{"formula": "Ba₂MgIn₃", "sg": "Cm", "case": "(001) biaxial strain, ε = +1.5%", "xc": "HISS", "calculated bandgap [eV]": 0.0}
{"formula": "copper chromium diselenide", "sg": "R3m", "xc": "mTASK", "calculated bandgap [eV]": 0.0}